We ran r²SCAN+rVV10 on a Si dangling bond with mixed back-bonding (two O, one Si) near SiO2-covered Si(110) (1.4 Å into the amorphous SiO2 from interface 1, total charge 0, reaction: Si-H + NH3 → Si-NH2 + H2) (remark: one path at one site in one model; an end point may not be fully relaxed; more than one step, with one saddle converged; not checked against measurements) and found that its activation energy for the reverse reaction, Ea,r is 2.07 eV.

We ran LAK ΔSCF on r²SCAN geometries on the nearest metal to an H on metal at an O vacancy holding one H (charge -1; with two electrons trapped on metals) in amorphous In-Ga-Zn oxide (In:Ga:Zn = 5:1:6) (remark: not checked against measurements; a learned potential made the glass; most sites may ionize in a larger cell; some sites aren't minima in HSE06; some sites include a lasting rearrangement of the glass; most sites are probably less stable than at charge +1) and found that its dispersion (1 s.d.) of zinc 2p core-level shifts among the 13 such sites occupied by zinc is 0.18 eV.